According to PET-OMat-S (machine-learned potential), TaAg5Zn4 (P4/mmm) has a volume of 16 Å³ per atom. According to r²SCAN, MgAl2Ga (I-4m2) has an energy of formation of 0.0 eV per atom. According to HSE, TiCo2Al5 (I4/mmm, No. 139) (remark: without LO-TO splitting) has a top optical phonon of 397 cm⁻¹. At the vdW-DF-cx level, BaSnHf2O6 (Pmm2, No. 25) (remark: doubtful: it includes the strain energy of another functional's geometry) shows an energy of formation of -3.2 eV per atom. At the HSE level, ZrNbGa (I4/mmm, No. 139) shows a theoretical band gap of 0.0 eV. At the GGA-PBEsol level, CsHg2AlTe4 (I222) shows a mean electron mass of 0.22 electron masses. According to r²SCAN+SOC, CsScS2 (P63/mmc, No. 194) (P = 0.5 GPa) has a hole mass (harmonic mean over directions) of 0.677 m_e. At the PBEsol+SOC level, Zr2Ag (Cmmm, No. 65) shows a density of states within about 0.2 eV of the Fermi level of 1.464 states/eV per atom. According to HSE06+D3, HfZrTiSe6 (P312) (+1.5% biaxial strain in the (0001) plane) has a theoretical smallest direct gap of 1.460 eV, an energy relative to the unstrained cell of 4.399 meV/atom and a mean in-plane stress, positive in tension of 1.986 GPa. At the r²SCAN level, TiSi2O6 (C2, No. 5) (+3.6% axial strain in the [010] direction) (remark: doubtful) shows a mean electron mass of 4.88 electron masses. According to HSE12, MgTiAu4 (Cmmm, No. 65) has a volume of 17 Å³ per atom. At the r²SCAN level, MoSn2O6 (P42/mnm) shows a lattice constant a of 4.729 Å, a lattice constant c of 9.640 Å, a density of 6.615 g/cm³ and a mean distance to the nearest neighbour of 2.035 Å.